Computed values

Q: What does transition-state theory on rev-vdW-DF2//r2SCAN+rVV10 give for the reaction [C2H3O2]* + Ru(EtCp)2 → EtCp* + [C2H3O2]Ru(EtCp)* (Ru(EtCp)2 = bis(ethylcyclopentadienyl)ruthenium) at a full inhibitor layer of acetic acid (bound by AcOH → C2H3O2* + ½ H2; 7.6 per nm²), less one molecule per cell, on clean Ru(0001) (1.57 nm² periodic slab, gas held at 10 Pa) (remark: not checked against measurements; from a constrained structure, not a true saddle; the final products' energy is unknown; with estimated vibrations)?
A: The log10 of the net turnover frequency in s⁻¹ at 150 °C, neglecting competing reactions is -51.0, the log10 of the net turnover frequency in s⁻¹ at 250 °C, neglecting competing reactions is -41.6 and the log10 of the net turnover frequency in s⁻¹ at 350 °C, neglecting competing reactions is -35.1.

Q: What does transition-state theory on HSE06-D3(BJ)//r2SCAN+rVV10 give for the reaction O-H* + HfCl4 → O-HfCl3* + HCl at a full inhibitor layer of (dimethylamino)trimethylsilane (bound by SiMe3(NMe2) + H* → SiC3H9* + C2H7N; 3.4 per nm²), less one molecule per cell, on amorphous TiO2 with 4.1 OH per nm² (1.46 nm² cell, gas at 10 Pa) (remark: not checked against measurements; one patch of a glass that a learned potential made; with estimated vibrations)?
A: The log10 of the net turnover frequency in s⁻¹ at 150 °C, neglecting competing reactions is 1.6, the log10 of the net turnover frequency in s⁻¹ at 250 °C, neglecting competing reactions is 3.6 and the log10 of the net turnover frequency in s⁻¹ at 350 °C, neglecting competing reactions is 4.0.

Q: What does transition-state theory on ωB97M-V//r2SCAN+rVV10 give for the reaction [C4H8O]* + Mo(CO)6 → [C4H8O]Mo(CO)5* + CO at a full inhibitor layer of butanal (bound by butanal → C4H8O*; 0.9 per nm²) on a-Si3N4 surface bearing 4.3 NH2 groups and 4.3 NH groups per nm² (1.16 nm² periodic slab, gas held at 10 Pa) (remark: not checked against measurements; a higher saddle may lie on the way; from a constrained structure, not a true saddle; its edge-sharing tetrahedra may be unusually reactive; one patch of a glass that a learned potential made; the separated products may be too high; the slab has a lower form; with estimated vibrations)?
A: The log10 of the net turnover frequency in s⁻¹ at 150 °C, neglecting competing reactions is -24.5, the log10 of the net turnover frequency in s⁻¹ at 250 °C, neglecting competing reactions is -19.9 and the log10 of the net turnover frequency in s⁻¹ at 350 °C, neglecting competing reactions is -16.7.

Q: What does transition-state theory on rev-vdW-DF2//r2SCAN+rVV10 give for the reaction [C4H10O3P]* + Mo(CO)6 → [C4H10O3P]Mo(CO)5* + CO at a full inhibitor layer of butylphosphonic acid (bound by BuPO3H2 + OH* → PC4H10O3* + H2O; 5.4 per nm²), less one molecule per cell, on amorphous Al2O3 with 7.2 OH per nm² (1.11 nm² cell, gas at 10 Pa) (remark: not checked against measurements; no saddle was found; one patch of a glass that a learned potential made; the products lie above the transition state; the reference layer relaxed to a lower form; the slab has a lower form; with estimated vibrations)?
A: The log10 of the net turnover frequency in s⁻¹ at 150 °C, neglecting competing reactions is -17.4, the log10 of the net turnover frequency in s⁻¹ at 250 °C, neglecting competing reactions is -14.1 and the log10 of the net turnover frequency in s⁻¹ at 350 °C, neglecting competing reactions is -11.8.

Task: estimate the transition-state theory on optB88-vdW//r2SCAN+rVV10 result for the reaction WF6 → WF5* + F* at a full inhibitor layer of acetylacetone (enol) (bound by Hacac → C5H7O2* + ½ H2; 3.4 per nm²) on bare TiN(100) (1.78 nm² cell, gas at 10 Pa) (remark: not checked against measurements; a product has no bond to the surface, and might desorb; each molecule is taken to wait as the bound ion; its electronic state is in doubt; the adsorbed precursor is ionized, so this holds only at about one per cell; the product can fall back, so it assumes a further step that takes 1 s; with estimated vibrations).
Answer: log10 of the net turnover frequency in s⁻¹ at 250 °C, neglecting competing reactions -12.1, log10 of the net turnover frequency in s⁻¹ at 400 °C, neglecting competing reactions -9.6 and log10 of the net turnover frequency in s⁻¹ at 550 °C, neglecting competing reactions -9.6

Q: What does transition-state theory on HSE06-D3(BJ)//r2SCAN+rVV10 give for the reaction O-H* + SnCl4 → O-SnCl3* + HCl on methylated amorphous SiO2 with 2.8 × 10¹⁴ Si-CH3/cm² and 1.4 × 10¹⁴ OH/cm² (SiOCH model) (1.45 nm² periodic slab, gas held at 10 Pa) (remark: r2SCAN+rVV10 missed its lab check on sticking probabilities; one patch of a glass that a learned potential made; the slab may have a lower form)?
A: The log10 of the net turnover frequency in s⁻¹ at 150 °C, neglecting competing reactions is -1.8, the log10 of the net turnover frequency in s⁻¹ at 250 °C, neglecting competing reactions is -1.6, the log10 of the net turnover frequency in s⁻¹ at 350 °C, neglecting competing reactions is -1.3 and the log10 of the net turnover frequency in s⁻¹ at 450 °C, neglecting competing reactions is -1.2.

Task: estimate the transition-state theory on r2SCAN+rVV10 result for the reaction WCl5 → WCl4* + Cl* at a full inhibitor layer of acetic acid (bound by AcOH → C2H3O2* + ½ H2; 7.4 per nm²) on clean W(110) (1.48 nm² periodic slab, gas held at 10 Pa) (remark: not checked against measurements; from a constrained structure, not a true saddle; the adsorbed precursor is ionized, so this holds only at about one per cell; the final products' energy is unknown; with estimated vibrations).
Answer: log10 of the net turnover frequency in s⁻¹ at 250 °C, neglecting competing reactions -40.6, log10 of the net turnover frequency in s⁻¹ at 400 °C, neglecting competing reactions -31.7 and log10 of the net turnover frequency in s⁻¹ at 550 °C, neglecting competing reactions -26.0

Q: What does transition-state theory on rev-vdW-DF2//r2SCAN+rVV10 give for the reaction RuO4 → RuO3* + O* at a full inhibitor layer of butylphosphonic acid (bound by BuPO3H2 → PC4H10O3* + ½ H2; 5.4 per nm²), less one molecule per cell, on clean Cu(111) (1.48 nm² periodic slab, gas held at 10 Pa) (remark: not checked against measurements; from a constrained structure, not a true saddle; the adsorbed precursor is ionized, so this holds only at about one per cell; the inhibitors move aside, over an unknown barrier; the product can fall back, so it assumes a further step that takes 1 s; the reference layer relaxed to a lower form; the top may be a constrained point on the way into the layer; with estimated vibrations)?
A: The log10 of the net turnover frequency in s⁻¹ at 150 °C, neglecting competing reactions is -6.7, the log10 of the net turnover frequency in s⁻¹ at 250 °C, neglecting competing reactions is -7.8 and the log10 of the net turnover frequency in s⁻¹ at 350 °C, neglecting competing reactions is -8.5.